Relaxed structures from a DFT study of these cases:
- C on O's site with added H near the interface of amorphous Al2O3 on amorphous InGa3Zn2O8
- C on O's site near the interface of amorphous Al2O3 on amorphous InGa3Zn2O8

They can include metastable forms and reference structures, such as a clean host or a free molecule. Learned potentials proposed many of the starting structures, and made any amorphous part.

A periodic cell (Al52CGa30HIn10O157Zn20, charge -1), relaxed in r2SCAN:
271
Lattice="11 0 0 0 11 0 0 0 25.3497" pbc="T T T"
Ga 8.364 3.888 0.23
O 7.861 9.353 0.237
O 0.284 9.888 0.284
In 2.516 3.886 0.424
Zn 7.552 0.308 0.706
Zn 3.607 0.666 0.682
O 5.632 7.181 0.786
Ga 9.583 9.071 0.931
Ga 5.543 5.221 0.964
Ga 3.417 7.321 1.019
O 5.781 3.175 1.21
O 8.935 5.446 1.174
O 3.683 5.453 1.16
In 10.968 6.169 1.25
O 1.5 7.707 1.206
O 8.977 2.806 1.616
O 2.988 2.281 1.68
Zn 10.925 2.855 1.694
O 3.291 10.095 1.735
O 0.355 0.971 1.76
Zn 1.44 9.696 1.901
O 8.98 10.536 2.137
O 6.271 0.337 2.182
O 0.77 4.454 2.338
O 9.862 7.777 2.335
Ga 6.036 2.081 2.624
O 6 5.483 2.811
Zn 8.298 6.385 2.788
O 3.911 7.806 2.791
O 7.257 7.976 3.145
Ga 10.284 0.361 3.158
Zn 8.693 3.655 3.284
Ga 5.61 7.268 3.313
Ga 2.821 2.002 3.461
Ga 3.842 9.847 3.46
In 7.283 9.998 3.473
O 0.377 9.816 3.6
O 7.277 2.43 3.949
O 4.649 2.521 3.877
Zn 4.773 4.556 3.922
O 0.964 6.711 3.892
Ga 10.714 8.054 3.965
O 2.854 0.334 4.131
Ga 1.269 4.803 4.087
O 10.008 1.845 4.273
O 8.722 5.216 4.317
Zn 2.806 7.128 4.372
O 5.414 9.768 4.401
O 1.753 2.937 4.581
O 3.109 5.193 4.688
O 8.664 10.667 4.922
O 2.954 8.917 5.06
Zn 1.593 10.344 5.136
Ga 8.314 1.506 5.221
O 5.132 7.217 5.155
Ga 5.496 2.433 5.578
O 5.915 4.246 5.632
O 10.021 7.971 5.633
Zn 10.725 2.879 5.85
O 0.528 4.684 5.836
Ga 4.634 8.858 5.991
O 6.663 1.132 6.135
In 7.825 4.969 6.233
Zn 4.816 5.85 6.41
O 8.771 2.848 6.501
In 2.443 3.849 6.553
Zn 10.759 6.315 6.608
In 9.131 9.554 6.688
O 0.523 10.281 6.676
O 4.062 2.435 6.757
O 4.561 10.451 7.011
O 7.094 9.143 7.205
O 0.965 2.412 7.412
O 1.37 7.056 7.436
Ga 6.34 10.8 7.433
O 9.21 5.71 7.503
O 3.651 5.093 7.746
O 6.319 6.014 7.652
Zn 1.511 0.54 7.793
O 4.231 8.054 7.81
Ga 0.864 8.735 7.759
O 8.839 0.235 8.065
Ga 4.47 1.926 8.474
In 8.048 2.216 8.489
O 10.128 8.835 8.469
O 6.147 1.173 8.726
Zn 2.906 6.716 8.703
Ga 3.879 9.8 8.695
In 6.202 7.815 8.8
O 2.028 9.595 8.845
O 3.178 0.75 8.921
Ga 5.462 4.836 8.948
O 7.14 4.003 9.084
Ga 0.37 2.737 9.175
Zn 8.807 5.138 9.294
O 9.657 3.212 9.52
O 5.532 9.713 9.622
O 0.265 0.87 9.679
O 4.522 3.308 9.685
O 1.619 3.966 9.719
Ga 9.611 10.915 9.76
Ga 9.559 7.885 9.936
O 4.852 6.285 9.978
O 7.835 7.264 9.956
O 10.166 6.223 10.342
Zn 1.931 0.089 10.393
Zn 6.332 0.238 10.619
O 8.247 0.99 10.55
O 2.103 7.027 10.578
Ga 3.05 3.364 10.773
O 9.843 9.476 10.97
In 0.865 5.424 11.191
O 3.006 9.823 11.31
O 2.465 1.776 11.506
In 9.194 2.573 11.656
Zn 7.865 6.32 11.756
Ga 4.395 6.354 11.782
Ga 2.182 8.33 11.917
O 0.082 3.527 11.979
O 3.242 4.763 11.979
O 5.357 1.003 12.082
O 8.374 4.494 12.114
H 5.919 4.316 12.407
O 6.072 6.901 12.375
Zn 3.73 0.152 12.545
O 10.339 1.112 12.82
Ga 1.114 1.597 12.803
Ga 9.853 9.132 12.833
O 8.495 7.88 12.895
O 3.474 7.489 12.973
O 0.626 8.358 13.028
O 0.615 5.689 13.315
Ga 6.103 2.081 13.384
O 1.999 0.095 13.491
C 5.851 3.999 13.455
Ga 6.742 8.237 13.531
O 8.039 2.136 13.59
Zn 3.849 4.003 13.717
Al 0.134 4.07 13.701
O 6.559 10.02 13.737
Al 7.981 4.106 13.804
O 1.397 2.885 14.066
Al 0.65 7.092 14.339
O 9.711 10.076 14.395
Ga 9.447 0.999 14.572
O 9.633 3.948 14.581
O 7.669 5.64 14.743
Al 3.723 7.486 14.82
Al 5.857 5.471 14.968
O 4.062 5.695 14.963
O 5.752 7.479 15
O 5.549 1.41 15.097
O 3.349 9.297 15.08
Al 2.001 10.49 15.126
O 2.044 6.866 15.339
Al 6.503 10.869 15.253
O 10.275 7.333 15.385
O 3.266 3.427 15.603
O 8.09 0.404 15.889
O 10.604 1.899 15.899
Al 1.526 2.531 15.864
Al 2.548 5.17 15.905
Al 8.68 6.582 15.903
Al 9.909 9.06 15.911
O 2.34 0.954 16.041
O 8.209 8.348 16.043
O 0.665 9.702 16.033
O 0.873 4.293 16.116
Al 4.819 2.722 16.159
O 5.878 4.16 16.332
Al 9.918 3.586 16.395
O 5.751 9.8 16.423
Al 6.504 8.136 16.679
Al 4.092 9.402 16.698
O 8.161 2.914 16.93
O 9.127 5.178 16.939
O 4.184 7.696 17.033
O 6.984 6.399 17.144
Al 7.369 4.513 17.278
Al 8.052 1.251 17.453
O 2.709 5.344 17.647
O 4.414 1.971 17.666
O 2.957 10.209 17.659
O 1.647 2.534 17.818
Al 1.186 9.635 17.76
Al 2.784 1.036 17.922
O 10.278 9.127 18.129
O 10.414 3.46 18.231
Al 2.99 7.017 18.153
O 1.508 7.977 18.229
O 6.626 0.627 18.309
Al 1.272 4.353 18.259
O 6.876 8.556 18.412
O 9.436 0.827 18.49
O 0.975 0.202 18.611
Al 0.02 1.804 18.557
O 0.222 5.743 18.615
Al 9.552 5.057 18.931
Al 7.364 6.884 18.895
Al 10.856 7.45 18.949
O 7.597 4.771 19.051
O 9.101 6.887 19.091
Al 5.244 1.574 19.208
Al 6.472 10.075 19.33
Al 9.539 10.254 19.349
O 3.513 0.946 19.671
O 4.839 9.368 19.702
O 3.565 6.831 19.795
O 1.974 4.246 20.045
O 6.053 2.935 20.131
O 6.076 6.466 20.065
O 8.035 10.027 20.217
O 0.558 1.887 20.279
Al 1.066 0.144 20.494
Al 6.277 4.725 20.479
O 5.838 0.489 20.625
O 2.205 9.751 20.616
O 9.862 4.713 20.672
O 0.283 7.526 20.677
Al 5.01 7.833 20.658
Al 3.878 10.491 20.685
Al 3.027 5.492 20.79
O 10.508 10.337 20.795
Al 1.4 3.049 21.228
O 4.463 4.627 21.39
Al 6.658 1.853 21.475
Al 0.125 5.844 21.504
Al 1.829 8.146 21.537
O 6.335 8.533 21.7
O 1.884 6.239 21.911
O 3.682 8.185 21.913
Al 7.689 9.546 21.893
O 8.34 2.34 21.988
O 7.279 4.885 22.026
Al 8.97 4.218 22.147
O 1.1 0.384 22.299
O 2.775 2.452 22.251
O 0.489 3.968 22.394
O 4.016 10.936 22.494
Al 10.713 10.164 22.603
Al 4.216 3.409 22.655
O 9.184 9.046 22.731
O 5.711 2.472 22.849
O 9.879 6.04 22.765
O 7.2 0.068 22.878
Al 2.574 0.829 23.049
O 0.905 8.813 23.05
Al 6.656 5.756 23.447
Al 8.517 1.329 23.462
O 5.081 6.376 23.511
Al 4.293 7.901 23.507
Al 5.471 10.786 23.54
Al 9.324 7.464 23.556
O 10.026 0.466 23.893
O 9.323 3.79 23.953
Al 0.09 3.97 24.07
O 7.661 7.09 24.068
O 5.443 9.137 24.195
O 4.1 3.485 24.424
O 2.162 0.562 24.71
O 2.957 8.005 24.66
Al 5.761 2.599 24.766
O 6.693 4.562 24.833
Al 1.129 8.376 24.79
O 5.181 0.864 24.907
O 7.59 1.91 24.871
O 0.973 5.164 25.007
O 10.337 7.692 25.003
O 0.556 2.597 25.091
Al 6.649 8.175 25.085
Al 0.446 0.747 25.232

A periodic cell (Al52CGa30HIn10O157Zn20, charge -1), relaxed in r2SCAN:
271
Lattice="11 0 0 0 11 0 0 0 25.3497" pbc="T T T"
Ga 8.36 3.9 0.239
O 7.86 9.358 0.233
O 0.277 9.893 0.288
In 2.512 3.891 0.434
Zn 7.556 0.313 0.715
Zn 3.601 0.663 0.683
O 5.623 7.188 0.779
Ga 9.579 9.073 0.933
Ga 5.537 5.227 0.966
Ga 3.419 7.331 1.017
O 5.783 3.177 1.215
O 3.679 5.461 1.159
O 8.938 5.456 1.175
In 10.971 6.176 1.25
O 1.5 7.715 1.201
O 8.969 2.813 1.621
O 2.986 2.279 1.679
Zn 10.916 2.856 1.702
O 3.287 10.089 1.732
O 0.348 0.973 1.768
Zn 1.434 9.698 1.906
O 8.976 10.538 2.139
O 6.267 0.336 2.183
O 0.776 4.453 2.33
O 9.86 7.78 2.332
Ga 6.032 2.08 2.628
O 5.995 5.488 2.812
Zn 8.296 6.382 2.796
O 3.909 7.806 2.794
O 7.255 7.976 3.142
Ga 10.276 0.36 3.169
Zn 8.69 3.644 3.3
Ga 5.608 7.272 3.323
Ga 2.819 2 3.461
Ga 3.837 9.841 3.459
In 7.28 9.998 3.478
O 0.372 9.815 3.602
O 4.644 2.521 3.878
Zn 4.774 4.557 3.928
O 0.959 6.71 3.88
O 7.269 2.423 3.958
Ga 10.709 8.053 3.965
O 2.85 0.329 4.126
Ga 1.266 4.802 4.083
O 9.996 1.851 4.276
O 8.711 5.211 4.326
Zn 2.799 7.127 4.375
O 5.41 9.759 4.396
O 1.748 2.936 4.576
O 3.104 5.193 4.686
O 8.667 10.665 4.923
O 2.952 8.915 5.061
Zn 1.592 10.342 5.138
Ga 8.305 1.5 5.234
O 5.129 7.213 5.161
Ga 5.492 2.426 5.581
O 5.907 4.242 5.637
O 10.008 7.963 5.627
O 0.519 4.683 5.828
Zn 10.71 2.884 5.854
Ga 4.634 8.855 5.994
O 6.653 1.119 6.137
In 7.813 4.965 6.246
Zn 4.802 5.85 6.418
O 8.763 2.839 6.516
In 2.436 3.848 6.547
Zn 10.748 6.311 6.609
In 9.119 9.544 6.692
O 0.511 10.277 6.67
O 4.052 2.433 6.752
O 4.556 10.447 7.009
O 7.08 9.134 7.194
O 0.958 2.413 7.408
O 1.37 7.05 7.415
O 9.206 5.698 7.511
Ga 6.334 10.794 7.45
O 3.635 5.09 7.749
O 6.308 6.011 7.655
Ga 0.857 8.725 7.748
Zn 1.498 0.535 7.785
O 4.221 8.049 7.815
O 8.815 0.22 8.079
Ga 4.456 1.925 8.47
In 8.041 2.215 8.511
O 10.122 8.804 8.452
O 6.136 1.181 8.728
Zn 2.882 6.707 8.714
Ga 3.869 9.796 8.692
In 6.191 7.813 8.8
O 2.016 9.586 8.837
O 3.166 0.742 8.904
Ga 5.453 4.834 8.955
O 7.134 4.006 9.085
Ga 0.365 2.733 9.168
Zn 8.799 5.134 9.305
O 9.659 3.215 9.539
O 5.534 9.725 9.604
O 0.252 0.867 9.671
O 4.508 3.308 9.678
O 1.593 3.967 9.737
Ga 9.592 10.928 9.777
Ga 9.551 7.881 9.931
O 4.844 6.283 9.985
O 7.822 7.275 9.957
Zn 1.919 0.074 10.378
O 10.14 6.218 10.366
Zn 6.324 0.248 10.62
O 8.238 1.011 10.559
O 2.063 7.006 10.575
Ga 3.037 3.365 10.77
O 9.833 9.476 10.961
In 0.828 5.401 11.233
O 3.004 9.809 11.288
O 2.456 1.76 11.471
In 9.216 2.592 11.68
Ga 4.394 6.34 11.792
Zn 7.865 6.325 11.754
Ga 2.171 8.319 11.898
O 3.245 4.753 11.981
O 5.346 0.995 12.086
O 0.092 3.525 12.075
O 8.343 4.491 12.1
H 5.899 4.301 12.412
O 6.069 6.887 12.391
Zn 3.711 0.15 12.529
O 10.33 1.079 12.801
Ga 1.096 1.599 12.763
Ga 9.848 9.138 12.826
O 8.49 7.884 12.895
O 3.469 7.494 12.96
O 0.619 8.366 13.021
O 0.63 5.699 13.335
Ga 6.101 2.07 13.386
O 1.984 0.084 13.469
C 5.836 3.985 13.461
Ga 6.739 8.236 13.535
O 8.034 2.125 13.588
Zn 3.827 3.963 13.715
O 6.557 10.017 13.745
Al 7.974 4.108 13.796
Al 0.22 4.085 13.866
O 1.496 2.832 14.028
Al 0.652 7.111 14.34
O 9.699 10.076 14.393
Ga 9.441 0.997 14.558
O 9.61 3.934 14.571
O 7.657 5.641 14.741
Al 3.72 7.493 14.803
O 4.046 5.697 14.941
Al 5.842 5.466 14.952
O 5.742 7.479 15.004
O 5.552 1.41 15.109
O 3.352 9.304 15.079
Al 1.999 10.492 15.108
O 2.046 6.898 15.346
Al 6.501 10.866 15.26
O 10.272 7.341 15.386
O 3.272 3.437 15.63
Al 1.557 2.531 15.833
O 8.089 0.405 15.893
O 10.611 1.907 15.882
O 0.846 4.313 15.858
Al 2.53 5.183 15.875
Al 8.676 6.587 15.892
Al 9.902 9.066 15.905
O 2.345 0.947 16.041
O 8.203 8.351 16.043
O 0.662 9.709 16.026
Al 4.825 2.727 16.163
O 5.875 4.171 16.335
Al 9.889 3.582 16.374
O 5.748 9.799 16.432
Al 6.497 8.135 16.682
Al 4.087 9.397 16.7
O 8.158 2.921 16.937
O 9.128 5.186 16.934
O 4.181 7.692 17.044
O 6.984 6.404 17.151
Al 7.364 4.527 17.276
Al 8.045 1.256 17.451
O 2.648 5.338 17.624
O 4.414 1.975 17.67
O 2.959 10.209 17.665
O 1.65 2.578 17.78
Al 1.186 9.644 17.75
Al 2.784 1.041 17.911
Al 2.973 7.01 18.143
O 10.279 9.144 18.133
O 10.439 3.483 18.199
O 1.499 7.984 18.227
O 6.624 0.634 18.315
Al 1.293 4.35 18.365
O 6.876 8.56 18.417
O 9.439 0.844 18.483
Al 0.021 1.816 18.525
O 0.985 0.227 18.588
O 0.231 5.746 18.642
Al 9.55 5.067 18.924
Al 7.365 6.891 18.897
Al 10.854 7.465 18.95
O 7.602 4.776 19.051
O 9.104 6.894 19.085
Al 5.24 1.582 19.212
Al 6.467 10.079 19.33
Al 9.536 10.272 19.346
O 3.5 0.96 19.672
O 4.832 9.375 19.698
O 3.56 6.817 19.782
O 6.053 2.94 20.136
O 1.996 4.24 20.082
O 6.075 6.468 20.065
O 0.567 1.911 20.25
O 8.033 10.046 20.215
Al 1.072 0.165 20.479
Al 6.283 4.729 20.484
O 5.823 0.494 20.627
Al 5.008 7.838 20.647
O 2.202 9.765 20.614
O 9.863 4.718 20.666
O 0.275 7.545 20.679
Al 3.878 10.504 20.681
Al 3.036 5.507 20.82
O 10.513 10.36 20.785
Al 1.395 3.037 21.255
O 4.468 4.634 21.406
Al 6.656 1.854 21.48
Al 0.112 5.862 21.498
Al 1.822 8.163 21.537
O 6.334 8.544 21.686
O 1.869 6.248 21.914
O 3.677 8.177 21.903
Al 7.687 9.556 21.889
O 8.34 2.345 21.99
O 7.283 4.89 22.029
Al 8.977 4.224 22.15
O 1.097 0.417 22.284
O 2.778 2.459 22.267
O 0.468 3.959 22.401
O 4.011 10.936 22.495
Al 10.713 10.184 22.595
Al 4.221 3.415 22.668
O 9.185 9.057 22.722
O 9.869 6.05 22.757
O 7.195 0.078 22.871
O 5.712 2.474 22.856
O 0.908 8.839 23.048
Al 2.573 0.83 23.053
Al 6.656 5.761 23.449
Al 8.514 1.336 23.466
O 5.082 6.383 23.505
Al 4.291 7.905 23.501
Al 5.467 10.793 23.539
Al 9.32 7.476 23.553
O 10.026 0.473 23.889
O 9.317 3.799 23.961
Al 0.084 3.968 24.08
O 7.659 7.099 24.065
O 5.443 9.142 24.187
O 4.102 3.491 24.435
O 2.154 0.557 24.71
O 2.955 8.011 24.653
Al 5.76 2.6 24.775
O 6.691 4.57 24.838
Al 1.127 8.387 24.789
O 5.173 0.867 24.908
O 7.586 1.909 24.875
O 0.971 5.166 25.006
O 10.338 7.698 24.995
O 0.55 2.596 25.099
Al 6.646 8.181 25.084
Al 0.441 0.749 25.24

A periodic cell (Al52CGa30HIn10O157Zn20, net moment 1 μB), relaxed in r2SCAN:
271
Lattice="11 0 0 0 11 0 0 0 25.3497" pbc="T T T"
Ga 8.358 3.893 0.23
O 7.853 9.367 0.234
O 0.275 9.9 0.29
In 2.519 3.898 0.426
Zn 7.538 0.321 0.707
Zn 3.601 0.666 0.681
O 5.618 7.196 0.77
Ga 9.576 9.087 0.924
Ga 5.542 5.237 0.968
Ga 3.427 7.337 1.019
O 5.784 3.191 1.213
O 3.681 5.465 1.168
O 8.936 5.453 1.165
In 10.966 6.185 1.237
O 1.503 7.72 1.207
O 8.975 2.812 1.615
O 2.98 2.284 1.674
Zn 10.924 2.865 1.69
O 3.281 10.091 1.731
O 0.348 0.982 1.777
Zn 1.427 9.704 1.907
O 8.969 10.551 2.133
O 6.259 0.356 2.188
O 0.76 4.469 2.332
O 9.852 7.791 2.325
Ga 6.029 2.101 2.629
O 5.996 5.501 2.819
Zn 8.286 6.396 2.76
O 3.913 7.807 2.805
Ga 10.261 0.378 3.168
O 7.256 7.98 3.159
Zn 8.694 3.664 3.277
Ga 5.609 7.279 3.355
Ga 2.807 2.009 3.455
Ga 3.836 9.848 3.454
In 7.271 10.006 3.457
O 0.358 9.828 3.604
O 4.63 2.543 3.871
Zn 4.75 4.578 3.914
O 0.936 6.722 3.906
O 7.263 2.465 3.959
Ga 10.691 8.069 3.958
O 2.859 0.34 4.13
Ga 1.244 4.813 4.08
O 9.979 1.866 4.294
O 8.729 5.234 4.304
Zn 2.782 7.136 4.359
O 5.407 9.745 4.389
O 1.735 2.944 4.576
O 3.084 5.206 4.688
O 8.648 10.69 4.904
O 2.944 8.916 5.066
Zn 1.59 10.351 5.121
Ga 8.284 1.525 5.234
O 5.148 7.205 5.198
Ga 5.475 2.447 5.567
O 5.89 4.263 5.635
O 10.003 7.987 5.636
Zn 10.705 2.885 5.848
O 0.493 4.689 5.827
Ga 4.629 8.858 5.985
O 6.627 1.129 6.11
In 7.812 4.98 6.186
O 8.721 2.878 6.536
In 2.427 3.871 6.529
Zn 4.795 5.84 6.455
Zn 10.721 6.318 6.577
O 4.04 2.455 6.746
In 9.087 9.568 6.655
O 0.503 10.309 6.656
O 4.547 10.448 7.002
O 7.059 9.142 7.173
O 0.954 2.435 7.41
Ga 6.327 10.814 7.428
O 9.164 5.736 7.505
O 1.285 7.065 7.474
O 6.311 5.939 7.714
Ga 0.833 8.766 7.729
Zn 1.518 0.558 7.756
O 3.585 5.113 7.765
O 4.202 8.04 7.816
O 8.778 0.256 8.019
Ga 4.44 1.941 8.459
In 8.025 2.247 8.533
O 10.101 8.931 8.493
O 6.132 1.215 8.71
Zn 2.832 6.712 8.719
Ga 3.858 9.799 8.677
In 6.165 7.821 8.762
O 2.009 9.598 8.821
O 3.159 0.754 8.896
Ga 5.456 4.84 9.037
Ga 0.362 2.725 9.165
Zn 8.803 5.121 9.268
O 7.13 4.013 9.381
O 9.657 3.211 9.556
O 5.522 9.738 9.58
O 0.244 0.861 9.654
O 4.476 3.316 9.679
Ga 9.619 10.857 9.669
O 1.554 3.97 9.799
Ga 9.542 7.929 9.932
O 4.845 6.311 10.022
O 7.787 7.433 9.963
Zn 1.921 0.072 10.365
O 8.265 0.948 10.521
O 9.988 6.236 10.472
Zn 6.346 0.223 10.574
O 1.973 6.993 10.571
Ga 3.019 3.364 10.797
O 9.869 9.488 10.985
In 0.743 5.41 11.236
O 2.999 9.777 11.259
O 2.437 1.746 11.47
H 7.343 4.198 11.531
In 9.299 2.4 11.687
Zn 7.921 6.502 11.718
Ga 4.448 6.331 11.831
Ga 2.169 8.292 11.894
O 5.367 0.963 12.05
O 8.138 4.452 12.037
O 3.327 4.734 12.008
O 10.937 3.599 12.1
Zn 3.792 0.026 12.521
O 6.122 6.828 12.464
O 10.417 0.977 12.833
Ga 1.186 1.474 12.831
Ga 9.893 9.18 12.849
O 8.524 7.922 12.942
O 3.499 7.5 12.953
O 0.636 8.364 13.038
O 0.639 5.694 13.341
Ga 6.125 1.989 13.365
O 2.092 0.004 13.498
O 8.081 2.079 13.522
Ga 6.772 8.229 13.597
C 5.889 3.884 13.667
Zn 3.904 3.99 13.719
O 6.535 10.01 13.766
Al 0.208 4.077 13.876
Al 7.929 4.058 13.869
O 1.463 2.804 14.004
Al 0.661 7.107 14.353
O 9.716 10.057 14.45
Ga 9.475 0.956 14.602
O 9.58 3.928 14.557
O 7.678 5.652 14.735
Al 3.736 7.493 14.812
O 4.075 5.702 14.942
Al 5.87 5.513 15.037
O 5.763 7.482 15.043
O 5.554 1.384 15.103
O 3.414 9.284 15.11
Al 2.063 10.461 15.156
O 2.066 6.892 15.338
Al 6.502 10.849 15.291
O 10.296 7.324 15.417
O 3.273 3.437 15.596
Al 1.56 2.532 15.821
O 0.838 4.308 15.812
O 8.087 0.417 15.895
O 10.612 1.908 15.879
Al 2.535 5.178 15.863
Al 8.696 6.579 15.907
O 2.353 0.956 16.035
Al 9.939 9.043 15.971
O 0.707 9.684 16.032
Al 4.832 2.729 16.147
O 8.22 8.34 16.056
Al 9.889 3.578 16.381
O 5.873 4.179 16.381
O 5.775 9.785 16.474
Al 6.534 8.133 16.721
Al 4.12 9.365 16.749
O 8.157 2.917 16.93
O 9.133 5.173 16.939
O 4.192 7.662 17.073
O 6.993 6.391 17.157
Al 7.375 4.516 17.309
Al 8.045 1.254 17.463
O 2.646 5.321 17.611
O 2.966 10.214 17.647
O 4.421 1.976 17.655
O 1.654 2.584 17.768
Al 1.209 9.639 17.761
Al 2.793 1.048 17.906
O 10.276 9.14 18.097
O 10.441 3.475 18.197
Al 2.972 6.987 18.155
O 1.506 7.977 18.235
O 6.628 0.63 18.318
Al 1.31 4.34 18.386
O 6.902 8.545 18.448
O 9.449 0.84 18.472
Al 0.028 1.811 18.527
O 0.993 0.225 18.581
O 0.244 5.734 18.638
Al 9.567 5.058 18.938
Al 7.378 6.87 18.923
Al 10.868 7.449 18.957
O 7.618 4.773 19.071
O 9.12 6.885 19.083
Al 5.242 1.58 19.206
Al 6.471 10.072 19.35
Al 9.544 10.268 19.337
O 3.504 0.96 19.659
O 4.824 9.369 19.671
O 3.56 6.802 19.79
O 6.059 2.928 20.136
O 2.009 4.236 20.091
O 6.073 6.455 20.07
O 0.576 1.911 20.245
O 8.047 10.07 20.216
Al 1.081 0.163 20.476
Al 6.273 4.717 20.502
O 5.814 0.48 20.622
Al 5.01 7.837 20.639
O 2.21 9.765 20.606
O 9.878 4.712 20.675
O 0.286 7.532 20.683
Al 3.889 10.504 20.677
Al 3.044 5.503 20.841
O 10.528 10.344 20.77
Al 1.402 3.031 21.262
O 4.477 4.622 21.411
Al 6.661 1.835 21.483
Al 0.126 5.852 21.522
Al 1.829 8.164 21.539
O 6.343 8.563 21.649
O 1.881 6.251 21.931
O 3.685 8.185 21.897
Al 7.696 9.567 21.887
O 8.343 2.346 21.981
O 7.284 4.888 22.033
Al 8.972 4.218 22.148
O 1.096 0.419 22.278
O 2.782 2.45 22.267
O 0.49 3.968 22.404
O 4.011 10.936 22.492
Al 10.717 10.185 22.59
Al 4.225 3.402 22.668
O 9.189 9.061 22.719
O 9.872 6.046 22.767
O 7.196 0.092 22.861
O 5.714 2.462 22.855
O 0.913 8.843 23.047
Al 2.572 0.823 23.053
Al 6.657 5.766 23.449
Al 8.524 1.351 23.466
O 5.084 6.391 23.491
Al 4.289 7.91 23.499
Al 5.468 10.802 23.536
Al 9.323 7.479 23.55
O 10.03 0.477 23.886
O 9.322 3.783 23.953
Al 0.088 3.969 24.079
O 7.659 7.108 24.059
O 5.449 9.146 24.17
O 4.107 3.491 24.432
O 2.153 0.552 24.709
O 2.958 8.017 24.656
Al 5.761 2.604 24.775
O 6.692 4.577 24.835
Al 1.131 8.395 24.79
O 5.18 0.867 24.914
O 7.587 1.92 24.873
O 0.972 5.167 25.006
O 10.34 7.707 24.994
O 0.556 2.598 25.097
Al 6.644 8.187 25.076
Al 0.442 0.753 25.24
